Calculated properties

At the a dielectric-dependent hybrid + SOC level, the β-Al1.25In0.25Ga0.5O3/β-Al0.75In0.25GaO3 interface, pseudomorphic on β-AlIn0.25Ga0.75O3(010) shows an electron barrier from the first layer into the second of -0.244 eV, a calculated first layer's gap of 5.976 eV and a calculated second layer's gap of 5.578 eV.
According to HSE06 + SOC, the In0.8125Al0.1875As0.8125P0.1875/InP interface, pseudomorphic on InP(001) has an electron barrier from the first layer into the second of 0.124 eV, a hole barrier from the first layer into the second of 0.328 eV, a calculated first layer's gap of 0.932 eV and a calculated second layer's gap of 1.384 eV.
At the HSE06 + SOC level, the In0.25Al0.0625Ga0.6875As/In0.4375Ga0.5625P interface, pseudomorphic on GaAs(110) shows an electron barrier from the first layer into the second of 0.287 eV, a hole barrier from the first layer into the second of 0.575 eV, a calculated first layer's gap of 1.079 eV and a calculated second layer's gap of 1.942 eV.
According to HSE06 + SOC, the In0.9375Ga0.0625As0.9375Sb0.0625/In0.9375Ga0.0625As0.8125P0.1875 interface, pseudomorphic on GaSb(001) has an electron barrier from the first layer into the second of 0.096 eV, a hole barrier from the first layer into the second of 0.091 eV, a calculated first layer's gap of 0.173 eV and a calculated second layer's gap of 0.360 eV.
According to HSE06 + SOC, the Si/Si0.59375Ge0.40625 interface, pseudomorphic on Si(110) has an electron barrier from the first layer into the second of 0.095 eV, a hole barrier from the first layer into the second of -0.445 eV, a calculated first layer's gap of 1.123 eV and a calculated second layer's gap of 0.772 eV.
According to HSE06 + SOC, the GaAs0.625Sb0.375/Al0.25Ga0.75As0.5Sb0.5 interface, pseudomorphic on InP(001) has an electron barrier from the first layer into the second of 0.319 eV, a hole barrier from the first layer into the second of 0.103 eV, a calculated first layer's gap of 0.637 eV and a calculated second layer's gap of 1.060 eV.
According to a dielectric-dependent hybrid + SOC, the SrSnO3/KNbO3 interface, pseudomorphic on BaTiO3(001) (remark: this method failed a lab check: barrier for electrons) has an electron barrier from the first layer into the second of -0.969 eV.
At the HSE06 + SOC level, In0.375Al0.625P/In0.0625Ga0.9375As on GaAs(110) shows an electron barrier from the first layer into the second of -0.159 eV, a hole barrier from the first layer into the second of -0.830 eV, a calculated first layer's gap of 2.192 eV and a calculated second layer's gap of 1.203 eV.
According to a dielectric-dependent hybrid + SOC, the BiAlO3/La0.5Bi0.5AlO3 interface, pseudomorphic on BiAlO3(001) (remark: this method failed a lab check: barrier for electrons) has an electron barrier from the first layer into the second of 0.637 eV.
According to HSE06 + SOC, the Ge/Hg0.0625Mg0.9375S0.5625Se0.4375 interface, pseudomorphic on Ge(110) (remark: this method failed a lab check: barrier for electrons) has an electron barrier from the first layer into the second of 0.220 eV.
At the HSE06 + SOC level, the In0.5625Al0.25Ga0.1875As/In0.8125Al0.1875As0.9375P0.0625 interface, pseudomorphic on InP(001) shows an electron barrier from the first layer into the second of -0.104 eV, a hole barrier from the first layer into the second of -0.076 eV, a calculated first layer's gap of 0.981 eV and a calculated second layer's gap of 0.801 eV.
At the HSE06 + SOC level, the In0.8125Al0.1875P0.875Sb0.125/InP interface, pseudomorphic on InP(110) shows an electron barrier from the first layer into the second of -0.127 eV, a hole barrier from the first layer into the second of 0.212 eV, a calculated first layer's gap of 1.300 eV and a calculated second layer's gap of 1.384 eV.
According to HSE06 + SOC, the GaN/Al0.4375Ga0.5625N interface, pseudomorphic on GaN(0001) has an electron barrier from the first layer into the second of 0.490 eV, a calculated first layer's gap of 3.223 eV and a calculated second layer's gap of 4.003 eV.
At the HSE06 + SOC level, the Al0.4375Ga0.5625N/Al0.625Ga0.375N interface, pseudomorphic on AlN(0001) shows an electron barrier from the first layer into the second of 0.274 eV, a calculated first layer's gap of 4.265 eV and a calculated second layer's gap of 4.692 eV.
At the HSE06 + SOC level, Zn0.875Cd0.125Se/Hg0.125Zn0.875Se on ZnSe(001) shows an electron barrier from the first layer into the second of -0.185 eV, a hole barrier from the first layer into the second of -0.107 eV, a calculated first layer's gap of 2.139 eV and a calculated second layer's gap of 1.847 eV.
According to HSE06 + SOC, the InP/AlAs0.75Sb0.25 interface, pseudomorphic on InP(001) has an electron barrier from the first layer into the second of 0.419 eV, a hole barrier from the first layer into the second of -0.304 eV, a calculated first layer's gap of 1.384 eV and a calculated second layer's gap of 1.500 eV.